Simulation summary

Q: What does LDA give for a (100)-oriented surface of FeB-type TiSi (space group Pnma, No. 62) (9.6 Å thick layer)?
A: The surface energy is 2.75 J/m².

Q: What does PBEsol give for a (11-20)-oriented surface of InGaBP3 (space group P3m1, No. 156) (7.5 Å thick layer)?
A: The surface energy is 0.41 J/m².

Task: estimate the PBE result for a (001)-oriented surface of TiNbO4 (space group P2_1/c, No. 14) (7.6 Å thick layer).
Answer: surface energy 1.10 J/m²

Q: What does WC give for a (100)-oriented surface of W2MoSi6 (space group C2/m, No. 12) (15.6 Å thick layer) (remark: doubtful: it includes the strain energy of another functional's geometry)?
A: The surface energy is 2.71 J/m².